Simulation summary

r²SCAN+rVV10 gives the reaction Mo(PhEt)2 → C16H19Mo* + H* (by C-H scission; Mo(PhEt)2 = bis(ethylbenzene)molybdenum) at a full inhibitor layer of ethanol (bound by EtOH → C2H5O* + ½ H2; 5.9 per nm²) on clean molybdenum (110) surface (1.54 nm² supercell) (remark: an unconfirmed saddle) a reacting C-H distance at the transition state of 1.46 Å, a reacting H-Mo distance at the transition state of 2.05 Å and a reacting C-Mo distance at the transition state of 2.49 Å.